DFT results

We ran DFT-HSE06 on neutral antisite ruthenium on the germanium sublattice in GaGeRu4Zn2 (space group P4/mmm) (32-atom supercell, referenced to the pure elements) (remark: doubtful: it includes the strain energy of another functional's geometry) and found that its formation energy is 2.06 eV.

We ran PET-OMat-S (machine-learned potential) on a neutral barium vacancy in Ba2Cu4Ge3Sn (space group P-4m2) (30-atom supercell, referenced to the pure elements) and found that its formation energy is 3.20 eV.

When a neutral Si vacancy (site 2 of 2) in Ti10Ge3Si3 (space group Amm2) (32-atom cell, from the pure elements) is calculated with r2SCAN+SOC (remark: doubtful: it includes the strain energy of another functional's geometry), the formation energy is 4.17 eV.

We ran DFT-PBEsol on neutral antisite copper on the indium sublattice in Al4CuInO8 (space group F-43m) (56-atom supercell, referenced to the pure elements) and found that its formation energy is 1.37 eV.

We ran BEEF-vdW on neutral antisite tin on the magnesium sublattice in Mg3Rh2RuSn3 (space group P-62m) (27-atom supercell, referenced to the pure elements) (remark: doubtful: it includes the strain energy of another functional's geometry) and found that its formation energy is 0.53 eV.

We ran DFT (LDA) on a neutral Rh vacancy in a sheet of RhGaSe3 (20-atom cell, from the pure elements) (remark: doubtful: it includes the strain energy of another functional's geometry) and found that its formation energy is 2.25 eV.

We ran DFT-HSE06 on a neutral tellurium vacancy (site 2 of 3) in Mo2Te6W (space group P-6m2) (36-atom supercell, referenced to the pure elements) (remark: doubtful: it includes the strain energy of another functional's geometry) and found that its formation energy is 3.06 eV.

We ran DFT-r2SCAN on a neutral Bi-on-Te antisite in La3Bi2Te (space group Immm) (30-atom cell, from the pure elements) and found that its formation energy is 1.10 eV.

When a neutral bromine vacancy in Br2IK (space group R-3m) (28-atom supercell, referenced to the pure elements) is calculated with DFT-HSE06 (remark: doubtful: it includes the strain energy of another functional's geometry), the formation energy is 1.40 eV.

We ran DFT-PBEsol on a neutral phosphorus vacancy in La2PSr (space group Cm) (36-atom supercell, referenced to the pure elements) and found that its formation energy is 3.95 eV.

We ran TM on a neutral Al vacancy (next to 4 N) in Al3N2P (space group I-4m2) (54-atom cell, from the pure elements) (remark: doubtful: it includes the strain energy of another functional's geometry) and found that its formation energy is 4.78 eV.

When a neutral Sc vacancy (6-fold site) in Sc3Al3N2O6 (space group C2/m) (28-atom cell, from the pure elements) is calculated with PET-OMat-S (machine-learned potential), the formation energy is 9.37 eV.

When a neutral zinc interstitial in AgCuMg3Y3Zn (space group P-6) (27-atom supercell, referenced to the pure elements) is calculated with MS0 (remark: doubtful: it includes the strain energy of another functional's geometry), the formation energy is 0.66 eV.

We ran DFT-HSE06 on neutral antisite palladium on the yttrium sublattice in Ge2PdY2 (space group P4/mbm) (30-atom supercell, referenced to the pure elements) (remark: doubtful: it includes the strain energy of another functional's geometry) and found that its formation energy is 1.72 eV.

We ran DFT-HSE06 on a neutral Pd vacancy in Pt2Pd (space group I4/mmm) (27-atom cell, Pd-rich) (remark: doubtful: it includes the strain energy of another functional's geometry) and found that its formation energy is 1.14 eV.

We ran DFT-r2SCAN on a neutral oxygen vacancy in double perovskite Ba2IrLuO6 (30-atom supercell, referenced to the pure elements) and found that its formation energy is 4.06 eV.